Simulation summary

Task: estimate the HISS result for Br substituting for Se (site 1 of 6) in a sheet of WMo4S4Se6 (1 in 12) (remark: doubtful).
Answer: net μ_spin per cell 1 Bohr magnetons and largest local spin magnetic moment μ_spin 0.466 Bohr magnetons

Task: estimate the rev-vdW-DF2 result for a neutral Vac(Hg) center (site 2 of 2) in Hg₂Zn₄S₅Se [P3m1, #156] (calculated in a cell of 36 atoms) (remark: doubtful: the moment doesn't fit the electron count, so bands are partly filled on this k-mesh).
Answer: net μ_spin per cell 0.751 Bohr magnetons and largest local spin magnetic moment μ_spin 0.092 Bohr magnetons

Q: What does r²SCAN give for a Pt(Ni) center (site 1 of 2) in SrNi₄O₈ [R3̄m, #166] (sublattice concentration 1/8)?
A: The net μ_spin per cell is 3.991 Bohr magnetons and the largest local spin magnetic moment μ_spin is 1.681 Bohr magnetons.

Q: What does GGA-PBEsol give for a Gd(Ca) center in brownmillerite-type Ca₂Al₂O₅ (sublattice concentration 1/8)?
A: The net μ_spin per cell is 6.074 Bohr magnetons and the largest local spin magnetic moment μ_spin is 6.611 Bohr magnetons.

Task: estimate the GGA-PBEsol result for a neutral Hfᵢ center in MgHfO₃ [R3̄, #148] (calculated in a cell of 40 atoms).
Answer: net μ_spin per cell 2 Bohr magnetons

Task: estimate the r²SCAN+D3(BJ) result for Cl substituting for O (2-fold site) in ZnP2O4H4 [Pmma] (1 in 16).
Answer: net μ_spin per cell 1 Bohr magnetons and largest local spin magnetic moment μ_spin 0.128 Bohr magnetons

Q: What does r²SCAN give for a neutral Li vacancy in Na2Li2HfO4 [C2/m] (27-atom cell)?
A: The net μ_spin per cell is 1 Bohr magnetons and the largest local spin magnetic moment μ_spin is 0.224 Bohr magnetons.

Task: estimate the SOGGA result for Al substituting for Mn in Na2MnSnSe4 [I-4] (1 in 4) (remark: doubtful: it relaxed to a cell whose proportions differ from the given one's by over 8%).
Answer: net μ_spin per cell 4.252 Bohr magnetons and largest local spin magnetic moment μ_spin 4.124 Bohr magnetons